DFT results

## Co₂AgAl₃ [Cm], under an applied pressure of 3 GPa
DFT-PBEsol results
DOS within ~0.2 eV of E_F: 0.531 states/eV per atom

## CaTi₂Pb₂ [P4/nmm]
DFT-r2SCAN results
DOS within ~0.2 eV of E_F: 1.294 states/eV per atom

## TiNbVN₃ [Imm2], sheared by +3.38% between the [100] and [001] axes
DFT-PBEsol results
DOS within ~0.2 eV of E_F: 0.547 states/eV per atom
strain energy: 8.543 meV per atom
shearing stress (τ): 8.476 GPa

## rock salt tantalum(IV) carbide, (001)-plane biaxial strain: -3%
DFT (LDA) results
DOS within ~0.2 eV of E_F: 0.289 states/eV per atom
average band velocity magnitude at E_F: 10.12 10⁵ m/s
strain energy: 65.48 meV per atom
mean in-plane normal stress in the tension-positive convention: -33.50 GPa

## Na₄MnN₂S [P4/mmm], under an applied pressure of 6 GPa
DFT-r2SCAN results
DOS within ~0.2 eV of E_F: 0.223 states/eV per atom

## ZnGeTe₂ [R3̄m]
SCAN results
DOS within ~0.2 eV of E_F: 0.293 states/eV per atom
average band velocity magnitude at E_F: 7.938 10⁵ m/s

## Zn2PH [P-6m2]
r2SCAN+D3(BJ) results
DOS within ~0.2 eV of E_F: 0.033 states/eV per atom

## PbGe₃ [P3m1]
DFT-r2SCAN results
DOS within ~0.2 eV of E_F: 0.137 states/eV per atom

## rock-salt NbC [Fm-3m]
DFT-PBE results
DOS within ~0.2 eV of E_F: 0.371 states/eV per atom
average band velocity magnitude at E_F: 7.994 10⁵ m/s
isotropic shear modulus μ (Hill approximation): 208.0 GPa
isotropic Young's modulus in the Voigt–Reuss–Hill (VRH) scheme: 507.4 GPa
single-crystal elastic constant C11: 665.3 GPa
single-crystal elastic constant C12: 120.2 GPa
experimental value: shear modulus 188 GPa (B1, 300 K), Young's modulus 580 GPa, C11 620 GPa (rock salt, single crystal), C12 200 GPa (rock salt, single crystal)

## Ba2Bi [I4/mmm], +2% biaxial strain in the (001) plane, other dimensions held
DFT-PBE results
DOS within ~0.2 eV of E_F: 0.581 states/eV per atom
strain energy: 4.589 meV per atom
mean in-plane normal stress in the tension-positive convention: 0.809 GPa

## WMn [Pm3̄m]
PW91 results
remark: not the ground state
DOS within ~0.2 eV of E_F: 1.498 states/eV per atom
average band velocity magnitude at E_F: 2.939 10⁵ m/s
spin polarization near the Fermi level: 49.41 %
maximum spin magnetic moment on a single atom: 0.487 μ_B

## FePtNi₆ [P4/mmm]
DFT-PBE results
DOS within ~0.2 eV of E_F: 1.202 states/eV per atom
spin polarization near the Fermi level: -62.44 %
maximum spin magnetic moment on a single atom: 2.843 μ_B

## SnReS₂Se₂ [P3m1]
DFT (LDA) results
DOS within ~0.2 eV of E_F: 0.545 states/eV per atom

## MoMn₅Ir₂ [Amm2]
DFT-PBE results
DOS within ~0.2 eV of E_F: 1.151 states/eV per atom

## Hf₃VAlSi₃ [Pm]
SCAN results
DOS within ~0.2 eV of E_F: 0.299 states/eV per atom

## Sn₄PbSi₃ [Pmm2], lattice parameters set to Sn₄GeSi₃ values
DFT (LDA) results
DOS within ~0.2 eV of E_F: 0.124 states/eV per atom